Simulation summary

HSE06 ΔSCF on r²SCAN+rVV10 geometries run on β-Si3N4(0001) (6.0 NH2/nm², 6.0 NH/nm²), surface N atom (bonded to 2 Si, and to Hf of the adsorbate; 1.5 Å below the adsorbate-free surface's top heavy atom) beside the adsorbed product of the step Hf-N-H* + AlMe3 → Hf-N-AlMe2* + CH4 (earlier: HfCl4 binds at N-H and loses Cl as HCl, then NH3 replaces the grafted group's Cl with NH2, releasing HCl (three times)), surface coverage 0.67 nm⁻² (remark: its lab check passed, but had no case like this; the product may have lower forms) finished: binding energy E_b of the nitrogen 1s level with respect to the vacuum level of the surface without adsorbates (calibrated to one measured line) = 399.45 eV, ΔBE(N 1s) vs. the substrate peak = -0.99 eV
PBEsol ΔSCF on r²SCAN+rVV10 geometries run on α-cristobalite SiO2(101) surface with 4.9 single silanol groups per nm², N atom (in C16H41N4Nb; bonded to C and Nb) of reacted Nb(NtBu)(NEt2)3 (turned into C16H41N4Nb (with H2 from the slab, on O)), surface coverage 0.61 nm⁻² (remark: its lab check passed, but had no case like this; other products may be lower) finished: binding energy E_b of the nitrogen 1s level with respect to the vacuum level of the surface without adsorbates (calibrated to one measured line) = 403.22 eV